First-principles data

[LAK on r²SCAN geometries] amorphous indium zinc oxide with an atomic In:Zn ratio of 2:1, In atom (bonded to 6 O; 3.94 Å from the defect) at an O vacancy holding one H (charge -1; as H on metal; the missing O was bonded to 3 In and 1 Zn; nearest metals In at 1.8 Å, In at 2.3 Å, Zn at 2.7 Å, In at 3.7 Å and In at 3.8 Å) (remark: such values missed their lab check, which had only other elements; a learned potential made the glass; it may ionize in a larger cell; metals trap two of the electrons, and in HSE06 such forms are almost never as stable as charge +1): quadrupole coupling C_Q of ¹¹⁵In = 134 MHz
[DFT-r2SCAN] amorphous indium gallium oxide with an atomic In:Ga ratio of 2:1, In atom (bonded to 6 O at 2.05 to 2.54 Å), pristine structure from quench run 3 (remark: such values missed their lab check, which had only other elements; a learned potential made the glass): quadrupole coupling C_Q of ¹¹⁵In = -234 MHz, field-gradient asymmetry η = 0.58
[LAK on r²SCAN geometries] amorphous In-Zn oxide (In:Zn = 5:1), In atom (neighbours O at 2.07, 2.08, 2.35 and 2.41 Å; H at 1.81 Å; nearest metal In at 3.22 Å; 1.81 Å from the defect) at an O vacancy with one H 2.8 Å away (charge -1; as H on metal; the missing O was bonded to 2 In and 1 Zn; the metals nearest to the vacant site are In at 1.8 Å, Zn at 1.9 Å, In at 2.5 Å, Zn at 2.7 Å and In at 3.6 Å) (remark: such values missed their lab check, which had only other elements; a learned potential made the glass; it may ionize in a larger cell; metals trap two of the electrons, and in HSE06 such forms are almost never as stable as charge +1): quadrupole coupling C_Q of ¹¹⁵In = 339 MHz, field-gradient asymmetry η = 0.37
[DFT-r2SCAN] amorphous indium gallium oxide with an atomic In:Ga ratio of 3:1, In atom (bonded to 6 O; 3.90 Å from the defect) at interstitial H (charge +1; as a hydroxyl; nearest metals In at 2.7 Å, In at 2.7 Å, In at 2.8 Å, Ga at 3.1 Å and In at 3.5 Å) (remark: such values missed their lab check, which had only other elements; a learned potential made the glass): quadrupole coupling C_Q of ¹¹⁵In = -211 MHz, field-gradient asymmetry η = 0.50
[DFT-r2SCAN] a-InGaZnO (In:Ga:Zn = 3:2:1), In atom (bonded to 5 O at 2.07 to 2.28 Å), pristine structure from quench run 6 (remark: such values missed their lab check, which had only other elements; a learned potential made the glass): quadrupole coupling C_Q of ¹¹⁵In = -213 MHz, field-gradient asymmetry η = 0.70